(100)-oriented Zr3Ga2 surface (space group P4/mbm, No. 127), 3.6 Å film by PBEsol → E_surf 2.2 J m-2
HfSn2S5Se (space group P3m1, No. 156), point defect Te_Se, 1 in 4 by r²SCAN+D3(BJ) → a 3.690 Å, lattice constant c 18.08 Å, mean distance between the dopant and its 3 nearest neighbours 2.839 Å, volume change per atom 1.329 %